{"formula": "ordered GeS0.5Se0.5", "case": "ultrathin sheet, under an in-plane biaxial strain of -1.2%", "xc": "DFT-PBE", "strain energy [meV atom⁻¹]": 2.337, "mean in-plane 2D stress (positive = tensile) [N/m]": -0.663}
{"formula": "orthorhombic PbTiO3", "sg": "#38", "case": "lattice parameters set to BaTiO3 values", "xc": "PBE0", "calculated Eg^dir [eV]": 4.344}
{"formula": "trigonal B2NP", "sg": "#156", "xc": "DFT-PBEsol", "remark": "doubtful: it includes the strain energy of another functional's geometry", "enthalpy of formation [eV per atom]": -0.34}
{"formula": "tetragonal Mo3Al5", "sg": "#123", "xc": "DFT (LDA)", "enthalpy of formation [eV per atom]": -0.14}